* Ga2 In5 Sc4 [P2/m, No. 10]: DFT-r2SCAN cell volume per atom 21.4 Å³/atom
* As2 Cr1 Rh1 [Pmc2₁, No. 26]: DFT-r2SCAN cell volume per atom 15.7 Å³/atom
* Br6 Ge2 Rb1 Tl1 [C2/c, No. 15]: r2SCAN+rVV10 cell volume per atom 34.0 Å³/atom
* SiCl3F [Pnma]: r2SCAN+rVV10 cell volume per atom 26.1 Å³/atom
* F1 N1 O2 [P2₁/c, No. 14]: r2SCAN+rVV10 cell volume per atom 13.1 Å³/atom
* B1 Ir1 Ru2 Zr1 [P4/mmm, No. 123]: DFT-r2SCAN cell volume per atom 13.9 Å³/atom
* TiFe6Si6 [P6/mmm]: DFT-r2SCAN cell volume per atom 12.2 Å³/atom
* Ce2 Hf1 K2 S6 [C2/m, No. 12]: r2SCAN+rVV10 cell volume per atom 28.3 Å³/atom
* Ni1 Sc2 [P-62m, No. 189]: DFT-r2SCAN cell volume per atom 18.8 Å³/atom
* Ca2 F8 Hg1 Na1 [Pmmm, No. 47]: DFT-r2SCAN cell volume per atom 13.5 Å³/atom
* Pd7 Sr2 [R-3m, No. 166]: DFT-r2SCAN cell volume per atom 19.1 Å³/atom
* Sr2Ni [C2/m]: r2SCAN+rVV10 cell volume per atom 36.6 Å³/atom
* Ti2CoRh [Fm-3m]: DFT-r2SCAN cell volume per atom 14.2 Å³/atom
* CoZn15 [P-6m2]: DFT-r2SCAN cell volume per atom 13.7 Å³/atom
* Ni2 Sb1 Sn1 Ti2 [R3m, No. 160]: DFT-r2SCAN cell volume per atom 17.2 Å³/atom
* Ca4 O9 U2 [P-3c1, No. 165]: r2SCAN+U cell volume per atom 14.9 Å³/atom